Computed values

MS-B86bl predicts that the barium iron bismuth oxide Ba₂FeBiO₆ (Fm-3m, no. 225) (remark: not the ground state) has an E_f of -1.77 eV/atom.